Simulation summary

Within r²SCAN+rVV10, F₂ adsorbed on the Mo(110)(2×1)-O surface with O in threefold hollows at 1/2 ML (coverage 0.89 per nm², reacted: split into 2 × F (on Mo), 1 F-F bond opened) is found to have a shortest adsorbate–surface F–Mo distance of 2.11 Å.